First-principles data

r2SCAN gives an In atom (with a share of the trapped electrons; neighbours O at 2.10, 2.18, 2.21 and 2.39 Å; nearest metal In at 2.92 Å; 1.88 Å from the defect) at an O vacancy (charge 0; the missing O was bonded to 4 In; nearest metals In at 1.9 Å, In at 2.2 Å, In at 2.3 Å, In at 2.7 Å and In at 3.9 Å) in In-Ga-Zn oxide (amorphous, 4:1:1 metal atomic ratio) (remark: not checked against measurements; a learned potential made the glass; with the core hole its sign may differ) an initial-state In 1s core-level binding energy shift relative to the In average in the defect-free film of 0.47 eV and a change in the atom's initial-state In 1s binding energy on introducing the defect of 0.24 eV. r2SCAN predicts that an In atom (bonded to 6 O; 2.80 Å from the defect) at interstitial H (charge -1; as a hydroxyl; nearest metals Ga at 2.4 Å, In at 2.7 Å, In at 2.8 Å, Ga at 2.8 Å and In at 3.0 Å) in amorphous oxide of In and Ga in the atomic ratio 2:1 (remark: not checked against measurements; a learned potential made the glass; it may ionize in a larger cell; metals trap two of the electrons, and in HSE06 such forms are almost never as stable as charge +1; without the cell's charged background, about 0.2 eV higher per unit of positive charge; with the core hole its sign may differ) has an initial-state In 1s core-level binding energy shift relative to the In average in the defect-free film of -0.16 eV and a change in the atom's initial-state In 1s binding energy on introducing the defect of 0.01 eV.